formula  space group  case  theory  remark  result
monoclinic (P21/c) HfO2 with Sn on 6.25% of the cation sites and uncompensated vacancies on 3.12% of the O sites  -  stress-free, one quasi-random Hf30Sn2O62 cell  r2SCAN+rVV10  not checked against measurements  ΔE vs. Pca2_1 -26.8 meV per formula unit
AlN  -  Si atom occupying a N lattice site, charge +1, spin 1, about Cs symmetry, nucleus: N with 4 Al at 1.86 to 1.90 Å, 3.04 Å from the atom with the most spin, mean of 2 alike  r2SCAN on HSE06 geometries  in a test radical the isotropic part was over 25% off the all-electron value  ¹⁴N isotropic hyperfine coupling constant 9.34 MHz; b(¹⁴N) in A∥ = a + 2b 2.37 MHz
an isolated pair of neutral Al and Mo atoms  -  lowest electronic state found, head-on collision, by centre-of-mass energy  scalar-relativistic r2SCAN  not checked against measurements  distance of closest approach at 1000 eV 0.511 Å; distance of closest approach at 3000 eV 0.3393 Å
wurtzite Al0.67Sc0.33N with Be on 8.33% of the cation sites and O on 8.33% of the anion sites  -  stress-free, one quasi-random Al28Sc16Be4N44O4 cell, lowest unconstrained path found for polarization reversal in 48 formula units  PBEsol  not checked against measurements  barrier height for polarization switching 43.2 meV per formula unit
one tungsten atom on an unsupported 1T-phase HfSe2 monolayer with one selenium vacancy on the upper side  -  -  RPBE on r2SCAN+rVV10 geometries  the same calculation in r2SCAN+rVV10 missed its lab check; may not be converged  penetration transition-state energy vs. free atom -2.57 eV; transition-state energy for passing through the sheet, relative to an adatom on the pristine sheet 1.27 eV
gas-phase reaction SiCl3(OtBu) → SiCl3 + OtBu  -  -  a collision-limit estimate on CCSD(T)//PBE0-D3(BJ)  not checked against measurements  log10 of the upper-bound first-order rate constant (s⁻¹) in the high-pressure limit at 200 °C -35.8; log10 of the upper-bound first-order rate constant (s⁻¹) in the high-pressure limit at 300 °C -26.0; log10 of the upper-bound first-order rate constant (s⁻¹) in the high-pressure limit at 400 °C -19.2
ordered Hf0.5Zr0.5O2  Pc  complex formed by a Zr vacancy and a F atom occupying an O lattice site, atomically ordered alloy, global-minimum geometry for each charge state q  r²SCAN  not checked against measurements  ΔV_rel (q = -1, E_F = E_V) 4.3 Å³; relaxation volume for q = -1, E_F at the CBM 2.3 Å³; slope of defect formation energy vs. (001) biaxial tensile strain, charge state -1, Fermi level at VBM 31 meV/%; formation energy change per unit tensile strain under [100] uniaxial stress, q = -1, E_F at the valence band maximum 81 meV/%
α-cristobalite SiO2(101) slab with single (Q3) silanols at a coverage of 4.9 nm⁻²  -  Hf atom (in H3HfO3; bonded to 3 O, and to 2 O of the surface) of the adsorbed product of the step O-HfCl(OH)2* + H2O → O-Hf(OH)3* + HCl (earlier: HfCl4 binds at O-H and loses Cl as HCl, then H2O replaces the grafted group's Cl with OH, releasing HCl (twice)), areal coverage of 0.61 per square nanometer  HSE06 ΔSCF on r2SCAN+rVV10 geometries  its lab check passed, but had no case like this; its calibration, in a metal, may not carry over; the product may have lower forms; less sure for a transition metal in a compound  BE(Hf 4f7/2) relative to E_vac of the surface prior to adsorption (single-line experimental calibration) 22.88 eV
CH3CH(CH3)OH(ads) → CH3C(CH3)OH(ads) + H(ads) on the W(110) surface  -  -  RPBE//rev-vdW-DF2  not checked against measurements  ΔE of reaction with adsorbates at infinite separation 0.08 eV
3C-SiC  -  Ga atom occupying a Si lattice site, q = -1, defect density 1×10²⁰ cm⁻³, RTA at 300 K, without phonon-carrier scattering  PBEsol (partly with r2SCAN force constants) + T-matrix and Boltzmann transport  the same calculation in r2SCAN missed its lab check on dopants that give free carriers; the defect's scattering is probably a little low; may not be converged in the phonon mesh  frequency at which the cumulative κ_L reaches 50% of its total 2.9 THz; phonon MFP Λ at κ_cum/κ_L = 50% 870 nm
the gas-phase dissociative ionization e⁻ + TeCl(OEt) → Te(OEt) + Cl⁺ + 2 e⁻  -  -  r2SCAN-D4//ωB97X-D3(BJ)  not checked against measurements  0 K thermochemical threshold energy 15.80 eV
freestanding (100)-oriented HfO2 thin film 6 cation layers thick, cut from the ferroelectric orthorhombic Pca2_1 phase  -  polar c axis, 1 O adsorbed as peroxide per 25 Å² cell on each surface  one-shot HSE06 on r2SCAN+rVV10 orbitals and geometries  this method missed its lab check; the k-mesh can miss a band edge  ionisation energy from the bulk band edge (mean of both faces) 8.57 eV
MoO(OH)F2(a) → MoOF2(a) + OH(a) on the molybdenum (110) surface  -  -  optB88-vdW//rev-vdW-DF2  the same calculation in rev-vdW-DF2 missed its lab check; the saddle has no imaginary mode on a rigid slab  transition-state energy relative to the adsorbed reactant 0.42 eV
exchange reaction TiI4(g) + SiH(CH3)3(g) → TiHI3(g) + SiI(CH3)3(g)  -  -  transition-state theory with Eckart tunneling on ωB97M-V//ωB97X-D3(BJ)  not checked against measurements  base-10 logarithm of the high-pressure-limit probability of reaction per collision at 100 °C -17.6; base-10 logarithm of the high-pressure-limit probability of reaction per collision at 200 °C -15.0; base-10 logarithm of the high-pressure-limit probability of reaction per collision at 300 °C -13.3; base-10 logarithm of the high-pressure-limit probability of reaction per collision at 400 °C -12.1
clean (100)-oriented TiN surface  -  reaction OctSH → C8H17S* + H* (by S-H scission, on the surface's metal atoms; OctSH = 1-octanethiol), supercell area 1.78 nm², p_gas = 10 Pa  transition-state theory on r2SCAN+rVV10  this method missed its lab check on sticking probabilities; a structure isn't fully relaxed; assumes that the H is carried off; crowded by its periodic images  log10 of the net rate per site in s⁻¹ at 150 °C, ignoring competing reactions 4.3; log10 of the net rate per site in s⁻¹ at 250 °C, ignoring competing reactions 4.3; log10 of the net rate per site in s⁻¹ at 350 °C, ignoring competing reactions 4.2; log10 of the net rate per site in s⁻¹ at 450 °C, ignoring competing reactions 4.0
Si  Fd-3m  ordered alloy formed by replacing 1 out of every 8 Si atoms with B, P-43m Si7B cell, zero net charge, (111)[11-2] shear deformation with all other strains free to relax  r²SCAN  -  normal strain ε_n across the shear plane at γ = 38.5% 2.8 %
TiAl3  I4/mmm  B bound to the Al vacancy, lowest in energy of the symmetry-distinct Al sites  PBEsol on rescaled r2SCAN geometries  not checked against measurements  log10 of the vacancy-to-host-atom ratio at which half of the boron is trapped at 100 °C -27.0; log10 of the vacancy-to-host-atom ratio at which half of the boron is trapped at 400 °C -15.5; log10 of the vacancy-to-host-atom ratio at which half of the boron is trapped at 800 °C -10.2
gaseous C2H5Cl  -  name: chloroethane  r2SCAN-D4//ωB97X-D3(BJ)  not checked against measurements  adiabatic electron affinity (anion is a weakly bound complex of fragments) 0.37 eV
gas-phase ion-pair formation e⁻ + ZrCl4(OMe2) → ZrCl4⁻ + Me2O⁺ + e⁻  -  -  B2GP-PLYP-D3(BJ)//ωB97X-D3(BJ)  not checked against measurements  0 K thermochemical threshold energy 9.10 eV
wurtzite AlN alloyed with Y at 16.7% of the cation sites  -  zero pressure, one Al40Y8N48 SQS, single-domain state  LDA  not checked against measurements  e33 piezoelectric coefficient 1.98 C m⁻²; e31 piezoelectric coefficient -0.81 C m⁻²; e15 piezoelectric coefficient -0.43 C m⁻²; effective piezoelectric stress coefficient e31,f of a clamped film -1.69 C m⁻²
one H2S molecule on free-standing monolayer h-BN with a triangular nine-atom hole (six B and three N) whose 9 rim atoms each carry one H  -  -  HSE06-D3(BJ) on r2SCAN+rVV10 geometries  r2SCAN+rVV10 missed its lab check on the few such cases measured; partly strain, at r2SCAN+rVV10's lattice constant  E_TS − E_sheet − E_gas for permeation 0.023 eV; permeation barrier from the physisorbed state 0.39 eV
the reaction Co(acac)2(g) + H2(g) → Co(s) + 2 CH3CCH(g) + C2H4(g) + 2 CO(g) + 2 H2O(g)  -  acac: acetylacetonate  ωB97M(2) with measured sublimation enthalpies  the same calculation in ωB97M-V missed its lab check  Δ_rH(298 K) 5.17 eV
HfO2 over a SiO2 interfacial layer on Si(110)  -  Si dangling bond (backed by three Si, a centre of the Pb family) near the interface, 0.7 Å into the Si from interface 1, the upper (110) face of Si against SiO2, total charge 0, reaction: Si• + H2 → Si-H + H  RPBE  one path at one site in one model; the end was held apart, and is no minimum; the same calculation in HSE06 missed its lab check  ΔE_FS vs. DB⁰ + H2(g) 1.59 eV
bare a-Al2O3  -  reacted AlMe3 (split into C2H6Al (on Al and O) and CH3 (on Al)), areal coverage of 0.90 per square nanometer  r2SCAN on r2SCAN+rVV10 geometries  one small patch, and a learned potential made the glass; other products may be lower  ΔE_vac relative to the adsorbate-free surface -0.75 eV
a-InGaZnO (In:Ga:Zn = 4:1:1)  -  Zn atom (bonded to 4 O at 1.90 to 2.39 Å), quenched structure 1, no defects  r²SCAN  such values missed their lab check; a learned potential made the glass  C_Q(⁶⁷Zn) 33.0 MHz; asymmetry parameter η of the electric field gradient tensor 0.84
Al2O3 on Al0.25Ga0.75N(0001)  -  O vacancy (charge +1; spin moment 1 μB; 4.8 Å into the amorphous Al2O3 from the interface at the Ga face (0001) of Al0.25Ga0.75N; nearest its centre are O at 1.5 Å, Al at 1.6 Å and Al at 1.9 Å) in a stack  PBEsol on HSE06 geometries  atoms' shifts narrowly missed their lab check; one small model of the interface; the glass has partly ordered; atoms move off their sites  defect-induced chemical shift of the oxygen 1s binding energy (initial state, one atom, higher-valued of 2 environments at 2.8 Å from the defect centre) 0.50 eV; initial-state Al 2p XPS shift produced by the defect at a single atomic site 2.8 Å from its center 0.39 eV; defect-induced O 1s core-level binding energy shift (initial-state approximation, single atom at 2.9 Å from the defect centre, lower-valued of 2 groups there) 0.22 eV; defect-induced chemical shift of the oxygen 1s binding energy (initial state, one atom, higher-valued of 2 environments at 2.9 Å from the defect centre) 0.28 eV; initial-state O 1s XPS shift produced by the defect at a single atomic site 3.0 Å from its center 0.32 eV; initial-state O 1s XPS shift produced by the defect at a single atomic site 3.1 Å from its center 0.53 eV
two-atom system of uncharged Y and Nb in free space  -  state: lowest found, energy reference: free atoms  scalar-relativistic Hartree-Fock  not checked against measurements  pair potential V(r) at r = 0.8 Å 499.3 eV; pair potential V(r) at r = 0.9 Å 317.9 eV; pair potential V(r) at r = 1 Å 204.6 eV; pair potential V(r) at r = 1.1 Å 131.8 eV; pair potential V(r) at r = 1.2 Å 85.92 eV; pair potential V(r) at r = 1.3 Å 56.25 eV
Cu2O(100) with bridging OH at an areal density of 5.6/nm², standing in for copper's native oxide  -  tricarbonyl(trimethylenemethane)ruthenium adsorbed, supercell area 1.43 nm², p_gas = 10 Pa  transition-state theory on HSE06-D3(BJ)//r2SCAN+rVV10  not checked against measurements  log10 of the equilibrium fractional coverage by the intact molecule at 250 °C, ignoring reactions -6.0
single Ir adatom at an Ti-substituted B-type step of Ir(111), with every second edge atom replaced by Ti  -  -  transition-state theory on r2SCAN+rVV10  this method missed its lab check on barriers; the adatom is metastable, as it's lower once it enters or rearranges the surface; the program warned about an electronic state; the added element's arrangement is assumed; the prefactor is assumed, and may be tenfold off  interlayer mass-transport rate per path, exchange mechanism, downward, at 25 °C 6e+10 s⁻¹; interlayer mass-transport rate per path, exchange mechanism, downward, at 100 °C 1.3e+11 s⁻¹
4-atom Sn cluster on the bare (001) surface of tetragonal, β-Mo2N-type W2N  -  most stable cluster geometry obtained, surface reaction not included  RPBE  the same calculation in r2SCAN+rVV10 missed its lab check; the program warned about an electronic state; the surface is metastable, as it has a lower form  detachment energy of one atom to an isolated adatom -0.17 eV
one chlorine atom introduced into the amorphous Ti35Si22N43 structure  -  in one cell, at the most stable site, with nearby atoms Si 2.29, Ti 2.65, Ti 2.82, Ti 2.87, Ti 3.01, Ti 3.35 Å away, without zero-point energy  RPBE on rescaled r2SCAN geometries  not checked against measurements; a most stable site has a host atom moved to another place, and a lower one may have been missed; a learned potential made the glass  energy of solution per solute atom at the most favorable site with respect to gas-phase Cl2 -0.17 eV
reaction of the HF2⁻ anion with Hf(OH)3–OHf(OH)3 (model compound for HfO2) that cleaves the Hf–O linkage in water  -  3 additional explicit waters, etchant concentration 1 mol/L, via initial coordination of the entering group to the metal  ωB97M-V/SMD//B3LYP-D4  this method missed its lab check; includes the metal's uptake of water; the metal may hold too few waters; forms with a further bridge, which can be much lower, were left out  E_el(reactant complex) − E_el(separated reactants) -146.7 kJ/mol; electronic energy of the Hf–F bond-forming first transition state with respect to the separated reactants -142.9 kJ/mol; electronic energy ΔE of intermediate 1 (bond unbroken, new ligand other than H₂O on the metal centre) with respect to the free reactants -209.2 kJ/mol; electronic energy ΔE of the second TS (transfer of 2 H) measured from the separated reactants -146.2 kJ/mol; electronic energy, with respect to the isolated reactants, of the second intermediate with the bond unbroken and a new group other than H2O bound to the metal centre -210.1 kJ/mol; E_elec of the Hf–F bond-forming transition state TS3 relative to the sum of the isolated reactant energies -182.5 kJ/mol